Simulation summary

Formula & Space group & System & Theory & Remark & Result \\
\hline
Al$_4$MoNbRh$_2$ & P-4m2, tetragonal & - & PET-OMat-S (machine-learned potential) & - & energy of formation -0.40 eV/atom \\
RbS$_4$TlY$_2$ & P-6m2, hexagonal & - & DFT-r2SCAN & - & lowest optical phonon at the zone centre (negative if imaginary) 40.14 cm⁻¹; mean lattice thermal conductivity at 300 K 2.210 W/(m K); lattice thermal conductivity across the c axis at 300 K 2.933 W/(m K); lattice thermal conductivity along the c axis at 300 K 0.764 W/(m K); mean lattice thermal conductivity at 300 K with a single isotope of each element 2.220 W/(m K) \\
Hg$_4$MgSeTe$_4$ & Imm2, orthorhombic & pressurized to 2 GPa & LC-ωPBE & - & calculated smallest direct gap 4.796 eV \\
AsIrTe & P2$_1$3, cubic & - & DFT-r2SCAN & - & energy of formation -0.51 eV/atom \\
Al$_8$BaSr$_3$ & P3m1, trigonal & at the lattice parameters of BaCa$_3$Al$_8$ & DFT-PBEsol & - & phonon-limited resistivity at 300 K 29.2 μΩ cm \\
Ag$_2$CuSbSe$_4$ & I-42m, tetragonal & - & r²SCAN+D4 & - & density of states within about 0.4 eV of the Fermi level 0.275 states/eV per atom \\
H2InI5 & P1 & - & r²SCAN+D3(BJ) & - & volume 36.3 Å³/atom \\
BSe & R-3m & - & HSE06+D3(BJ) & - & calculated smallest direct gap 4.001 eV \\
AsMg$_2$Rb$_2$Sb & P4mm, tetragonal & - & DFT-PBEsol & without LO-TO splitting & top optical phonon 272 cm-1 \\
CdMgO$_2$ & Pmmn, orthorhombic & - & MS-B86bl & - & mean electron mass 0.23 m_e \\
Al$_3$CuMg$_3$Si$_2$ & P-62m, hexagonal & - & DFT-PBEsol & - & volume 16.8 Å³/atom \\
wurtzite BeO & P6$_3$mc, hexagonal & +0.75% (11-20) biaxial strain & DFT-PBEsol & - & energy relative to the unstrained cell 0.933 meV/atom; mean in-plane stress, positive in tension 3.673 GPa \\